Formula	Case	Method	Remark	Result
the gas-phase dissociation ZrCpH → ZrH + Cp	-	PBE0-D3(BJ)//ωB97X-D3(BJ)	not checked against measurements; a ground state's spin is unsure	bond strength (BDE, 0 K) 4.63 eV
amorphous mixed oxide of indium, gallium and zinc in the atomic proportions 5:1:6	O atom (bonded to 2 In and 2 Zn; 3.60 Å from the defect) at interstitial H (charge +1; as a hydroxyl; nearest metals Zn at 2.2 Å, Zn at 2.5 Å, In at 2.6 Å, In at 2.7 Å and Ga at 2.9 Å)	r²SCAN	such values missed their lab check; a learned potential made the glass	NQCC C_Q for ¹⁷O 1.27 MHz; quadrupolar asymmetry parameter η_Q 0.59
methylated amorphous SiO₂ with 2.8 Si-CH₃/nm² and 1.4 OH/nm² (model of SiOCH)	reaction O-H* + AlMe2(OiPr) → O-AlMe2* + iPrOH (AlMe2(OiPr) = isopropoxodimethylaluminium), 1.45 nm² slab cell, gas phase at 10 Pa	transition-state theory on HSE06-D3(BJ)//r2SCAN+rVV10	r2SCAN+rVV10 missed its lab check on sticking probabilities; an upper limit; no saddle was found; one patch of a glass that a learned potential made; the slab may have a lower form	log10 of the site-normalized net reaction rate in s⁻¹ at 150 °C, with competing channels neglected 4.4; log10 of the site-normalized net reaction rate in s⁻¹ at 250 °C, with competing channels neglected 4.3; log10 of the site-normalized net reaction rate in s⁻¹ at 350 °C, with competing channels neglected 4.3; log10 of the site-normalized net reaction rate in s⁻¹ at 450 °C, with competing channels neglected 4.3
Cu adatom on Cu(1 ML)/Mo(110), pseudomorphic	-	RPBE	not checked against measurements; it's partly embedded in the top layer; the added element's arrangement is assumed	minimum activation energy for surface diffusion by hopping 0.250 eV; E_a (exchange mechanism, adatom with surface atom) 0.281 eV